Ni(CH3CH(CH2)CH3)Cl adsorbed on Al/Ni-terminated NiAl(110) by rev-vdW-DF2 => Ni-Cl bond length of the adsorbed species 2.19 angstrom
NiH(tmeda)Cl adsorbed on Ni(111), tmeda: tetramethylethylenediamine by rev-vdW-DF2 (remark: some starts fell apart, so it may be short-lived) => Ni-Cl bond length of the adsorbed species 2.55 angstrom, Ni-H bond length of the adsorbed species 1.67 angstrom